According to HSE06, orthorhombic lanthanum tungsten oxide La<sub>2</sub>WO<sub>6</sub> (space group P2<sub>1</sub>2<sub>1</sub>2<sub>1</sub>, orthorhombic) has a calculated band gap of 4.76 eV.
At the r2SCAN level, trigonal intermetallic Ru<sub>3</sub>Cd (space group P-3m1, trigonal) shows a calculated band gap of 0.00 eV.